First-principles data

formula, symmetry, case, theory, remark, result
(100) tetragonal intermetallic Na2Au surface, I4/mcm, 14.8 Å thick layer, r²SCAN+SOC, -, work function 2.49 eV
niobium boride NbB2, -, "film, in (11-20) orientation,, thickness ~9 Å, Ta replacing the outermost Nb atoms", DFT-PBEsol, -, density of states within about 0.2 eV of the Fermi level 0.287 states/eV per atom
pyrite-type ZnSe2, Pa-3, -, WC, -, calculated band gap 0.67 eV
rhombohedral sodium tantalum niobium oxide Na2TaNbO6, R3, -, SevenNet-l3i5+D3(BJ) (machine-learned potential), doubtful: the cell and its end members may not have kept one structure, energy of mixing from NaNbO3 and NaTaO3 in the R3c structure 2.846 meV/atom